Computed values

When Fe on Ga's site next to Li on Ga's site in β-Ga2O3 [C2/m] (charge 0, spin 5/2, on the Ga site with 4 O at a mean 1.84 Å and the Ga site with 6 O at a mean 2.00 Å, about C1 symmetry, nucleus: Ga with 6 O at 1.92 to 2.09 Å, 5.61 Å from the atom with the most spin) is calculated with PBEsol on HSE06 geometries (remark: not a gapped ground state in this method; the isotropic part lacks core polarization), the Fermi contact term for ⁶⁹Ga is -12.3 MHz and the ⁶⁹Ga anisotropic hyperfine parameter b (A∥ = a + 2b) is -0.17 MHz.
We ran HSE06 on the N_As-Si_Ga complex in zinc-blende gallium arsenide (charge 0, spin 1/2, about Cs symmetry, nucleus: Ga with 1 N at 2.14 Å and 3 As at 2.49 to 2.52 Å, 3.3 Å from the atom with the most spin) (remark: this charge is never the stable one; probably depends on the cell's size; rough, as it's sensitive to the k-mesh; the isotropic part lacks core polarization) and found that its Fermi contact term for ⁶⁹Ga is 158 MHz and its ⁶⁹Ga anisotropic hyperfine parameter b (A∥ = a + 2b) is 5.31 MHz.
When the Cd_Ga-Ge_Ga complex in wurtzite gallium nitride (charge +1, spin 1/2, about C1 symmetry, nucleus: Ga with 4 N at 1.92 to 1.97 Å, 1.94 Å from the atom with the most spin) is calculated with r2SCAN on HSE06 geometries (remark: the isotropic part lacks core polarization; in a test radical the isotropic part was over 25% off the all-electron value), the Fermi contact term for ⁶⁹Ga is -75.3 MHz and the ⁶⁹Ga anisotropic hyperfine parameter b (A∥ = a + 2b) is 1.51 MHz.
We ran DD-PBE0 on HSE06 geometries on the Zn_Ga-Hᵢ complex in 3C-gallium phosphide (charge -1, spin 1/2, about Cs symmetry, nucleus: Ga with 4 P at 2.36 Å, 3.89 Å from the atom with the most spin) (remark: this charge is never the stable one; the isotropic part lacks core polarization) and found that its Fermi contact term for ⁶⁹Ga is 96.0 MHz and its ⁶⁹Ga anisotropic hyperfine parameter b (A∥ = a + 2b) is 4.20 MHz.